Computed values

crystal & symmetry & functional & C13 [GPa] & C33 [GPa] & C44 [GPa] & Poisson's ratio (Hill) & longitudinal sound velocity vl (polycrystalline) [km/s] & transverse elastic wave velocity in the polycrystal [km/s] \\
\hline
trigonal YBiO2S & #156 & DFT-PBEsol & 85.22 & 183.6 & 68.60 & 0.300 & 5.181 & 2.767 \\